Calculated properties

At the optB88-vdW level, Ca2Cu3AlGa4 (P-4m2) (remark: doubtful: it includes the strain energy of another functional's geometry) shows a formation energy from the elements of -0.4 eV/atom.
According to LDA, GaTeS (P21/c) (remark: doubtful: it includes the strain energy of another functional's geometry) has a formation energy from the elements of -0.5 eV/atom.
According to PBEsol, SrAl2 (P6/mmm) has a formation energy from the elements of -0.2 eV/atom.
According to PBEsol, Sr4Li3Sn (Pmm2) has a formation energy from the elements of -0.2 eV/atom.
At the HSE06 level, Rb2LiAuH6 (I4/mmm) (remark: doubtful: it includes the strain energy of another functional's geometry) shows a formation energy from the elements of -0.2 eV/atom.
According to PET-MAD-S 1.6 (machine-learned potential), ScPd6Ge2 (P-62m) has a formation energy from the elements of -0.6 eV/atom.
At the PET-OMAD-S (machine-learned potential) level, Sr8AgN4 (R-3m) shows a formation energy from the elements of -0.6 eV/atom.
At the PET-MAD-S 1.6 (machine-learned potential) level, PbCdS2 (I-42d) shows a formation energy from the elements of -0.6 eV/atom.
At the PBEsol level, CoAu2In2 (P-3m1) shows a formation energy from the elements of 0.1 eV/atom.
At the LDA level, CAl4Cl6O (R3m) shows a formation energy from the elements of -1.0 eV/atom.
At the LDA level, PtCo3 (Imm2) shows a formation energy from the elements of 0.0 eV/atom.
At the OFR2 level, Sr2In6Cd (P-3m1) (remark: doubtful: it includes the strain energy of another functional's geometry) shows a formation energy from the elements of -0.4 eV/atom.
At the rVV10 level, C16H4F6P2Te2 (P-1) shows a formation energy from the elements of -0.3 eV/atom.
According to MS2, MoB3 (R-3m) (remark: doubtful: it includes the strain energy of another functional's geometry) has a formation energy from the elements of -0.2 eV/atom.
According to r2SCAN, Ag8In (I4/mmm) has a formation energy from the elements of 0.0 eV/atom.
According to r2SCAN, In4NSb3 (I-42m) has a formation energy from the elements of -0.1 eV/atom.